{"formula": "Ta2Mo", "sg": "C2/m", "xc": "PET-OMat-S (machine-learned potential)", "volume [A^3/atom]": 17.3}
{"formula": "N2S3O2", "sg": "C2/c", "case": "4 GPa", "xc": "HSE06+D3(BJ)", "calculated smallest valence-to-conduction band gap at the same k-point [eV]": 2.085}
{"formula": "NbZrCN", "sg": "R3m", "xc": "TM", "density of states within about 0.2 eV of the Fermi energy [states/eV per atom]": 0.339, "average v_F [10⁵ m/s]": 6.541}
{"formula": "SrCaO4", "sg": "P2/c", "xc": "LDA", "formation energy [eV per atom]": -2.36}
{"formula": "KYSeS", "sg": "C2/m", "xc": "LDA", "formation energy [eV per atom]": -1.88}
{"formula": "InHCl2", "sg": "R-3m", "xc": "LDA", "remark": "without LO-TO splitting", "highest Γ-point phonon frequency [cm-1]": 949}
{"formula": "LiCdPTe4", "sg": "I-4", "xc": "HSE12", "calculated E_g [eV]": 1.72}
{"formula": "Sc4AgAl3", "sg": "I4/mmm", "xc": "r²SCAN", "volume [A^3/atom]": 19.6}